Simulation summary

Crystal; Symmetry; Case; Theory; Remark; Result; experimental value
TiVS3Se; Pm; -; r²SCAN+rVV10; -; net spin moment 0.2 Bohr magnetons per atom; -
IrRhZnAl; P42/mmc; -; PBEsol+DMFT; -; "largest long-lived d-shell local moment in the paramagnetic state 0.000 Bohr magnetons; max. instantaneous d moment 1.100 Bohr magnetons; quasiparticle mass renormalization 1.042"; -
ErV2; P6/mmm; -; PBEsol+SOC; doubtful; density of states N(E) averaged over approximately EF ± 0.2 eV 2.718 states/eV per atom; -
Zr2NbSi2; P4/mbm; -; r²SCAN; -; density of states N(E) averaged over approximately EF ± 0.2 eV 0.387 states/eV per atom; -
LaBi2O4Cl; P4/mmm; +1% biaxial strain in the (001) plane; r²SCAN; -; V/N 18 A^3/atom; -
SrAuAl2Ge; I4mm; -; LDA; doubtful: it includes the strain energy of another functional's geometry; formation enthalpy -0.6 eV/atom; -
In4Ga2AlAs7; C2; +1.6% biaxial strain in the (001) plane; r²SCAN; -; "E_strain 4.586 meV atom⁻¹; mean in-plane stress σ∥ (positive = tensile) 1.776 GPa"; -
Ba3As2O8; R-3m; -; WC; -; calculated minimum vertical band gap 4.546 eV; -
BeZnTe2; Pm; Pm order with 58% unlike pairs; LDA; doubtful: it includes the strain energy of another functional's geometry; energy relative to the ordered Pna21 structure 6.713 meV atom⁻¹; -
Sc4Co2NiZn; R-3m; +4.5% uniaxial strain along [1-100], other dimensions held; HSE; -; calculated VBM–CBM gap 0.0 eV; -
Li2PbF6 (lithium hexafluoroplumbate(IV)); P321; -; GGA-PBEsol; -; "Hill-averaged shear modulus GH 16.28 GPa; isotropic Young's modulus in the Voigt–Reuss–Hill (VRH) scheme 42.68 GPa; C11 66.00 GPa; C12 31.85 GPa; C13 24.41 GPa"; -
Ba3GeS4; P4/mmm; -; HSE; -; "strong-absorption edge at α = 10 × 10⁴ cm⁻¹ 2.232 eV; R(589 nm) 26.45 %; optical constant n at 589 nm 3.116; optical constant n at 193 nm 2.057; extinction coefficient k at 193 nm 0.869"; -
Zn2CdHg2Se2Te3; P1; Cm order with 54% unlike pairs; GGA-PBEsol; -; "lattice parameter a 4.366 Å; lattice constant b 7.539 Å; c-axis length 9.751 Å; mass density 6.723 g/cm³; average nearest-neighbor distance ⟨dNN⟩ 2.579 Å"; -
VFeIr2; Pmmm; -; r²SCAN; doubtful; formation enthalpy -0.4 eV/atom; -
Ti3VO8; Immm; -1.5% biaxial strain in the (100) plane; r²SCAN; -; net spin moment 0.1 Bohr magnetons per atom; -
SO2 (sulfur(IV) oxide); Aea2; +2% uniaxial strain along [010], other dimensions held; GW (G0W0@r²SCAN); -; calculated minimum vertical band gap 7.732 eV; -
Ge (germanium); P43212; +0.5% biaxial strain in the (001) plane; r²SCAN; -; me* 0.10 mₑ; unstrained Ge (Fd-3m): electron mass 1.64 m_e (heavy electrons (larger of two masses))
Ti4Co3IrAs4; P-43m; -; mBJ; -; median optical excitation energy 3.239 eV; -
LiAlSn2O6; Pmm2; -; r²SCAN; -; "mass density 5.031 g/cm³; average nearest-neighbor distance ⟨dNN⟩ 1.945 Å; lattice parameter a 3.292 Å; lattice constant b 9.380 Å; c-axis length 3.926 Å; mean Sn-site bond distance (CN = 4) 2.006 Å"; -
LiO2I; P42/ncm; -; HSE06+D3(BJ); -; calculated VBM–CBM gap 2.1 eV; -
Ba2LaCoO6; Fm-3m; +2% biaxial strain in the (001) plane; r²SCAN; -; V/N 15 A^3/atom; -
Rb2TeBr2Cl2I2; C2/m; -4.5% uniaxial strain along [010]; HSE; doubtful; me* 0.52 mₑ; -
CsTaF3; P63/mmc; -; PET-MAD-S 1.6 (machine-learned potential); -; "C44 16.69 GPa; Poisson's ratio from the Hill-averaged bulk and shear moduli 0.337"; -
MoRu4Ge3; I4/mmm; -; LDA; -; "density of states N(E) averaged over approximately EF ± 0.2 eV 0.988 states/eV per atom; largest local spin magnetic moment μ_spin 0.710 Bohr magnetons"; -